[PBEsol] tetragonal Ta₂NiPd₁₁Al₂ in I4/mmm: formation energy from the elements = -0.61 eV per atom
[r2SCAN] L12 FePd₃: DOS near EF (about ±0.4 eV) = 0.716 states/eV per atom, near-EF spin polarization = -44.44 %, maximum atom-resolved spin moment = 3.577 Bohr magnetons [measured: ordered moment 2.72 μB (Cu3Au type, for Fe, ordered state)]